{"compound": "oxygen-vacancy–sulfur complex near the interface of an amorphous Al2O3 film on amorphous InGaZnO4", "system": "6.4 Å into the amorphous InGaZnO4 from interface 1", "method": "HISS", "remark": "one site in one model; its depth differs with its charge; the same calculation in HSE06 missed its lab check", "(+3/+2) charge transition level above the a-InGaZnO4 VBM [eV]": 1.04}
{"compound": "model 2 of the a-SiO2/a-InGaZnO4 interface with a nearby oxygen vacancy", "system": "4.4 Å into the amorphous InGaZnO4 from interface 2, at a site bonded to 1 Ga + 1 In + 1 Zn", "method": "TASK", "remark": "one site in one model; a metastable level in HSE06; a nearby site is lower; a lower state of another sort isn't counted; the same calculation in HSE06 missed its lab check", "(+1/0) charge transition level above the a-InGaZnO4 VBM [eV]": 1.43}
{"compound": "O-deficient site (V_O) with 2 H added, close to the a-HfO2/a-InGaZnO4 interface", "system": "5.7 Å into the amorphous HfO2 from interface 1", "method": "TASK", "remark": "one site in one model; one charge is only metastable; the passivant doesn't stay bonded at the defect; includes a wider rearrangement of the stack; the same calculation in HSE06 missed its lab check", "(+4/+2) charge transition level above the a-InGaZnO4 VBM [eV]": 2.51}